Compound  Symmetry  Functional  zz component of the Zn electric-field-gradient tensor in its principal axis system [×10²¹ V/m²]  EFG asymmetry (Zn)  abs(C_Q) for Zn [MHz]  max. NQR freq. (Zn) [MHz]
Ir3Pu2Zn  R-3m  r2SCAN  -6.27  0.01  18.5  5.54